Computed values

| formula | symmetry | system | theory | remark | segregation energy per Ni atom from the bulk to the relaxed fracture surface (negative for an embrittler) [eV] | relative shift of the relaxed separation work from the pure-crystal value [%] |
|---|---|---|---|---|---|---|
| Fe | Im-3m | (110) cleavage through a layer of substitutional Ni on Fe sites, 1 Ni per 4 primitive in-plane unit cells (planar density 4.55 × 10¹⁴ cm⁻²), electrically neutral cell, fracture plane between layers initially 1.97 Å apart | r²SCAN on rescaled PBEsol geometries | the same calculation in PBEsol missed its lab check | -0.23 | -3.2 |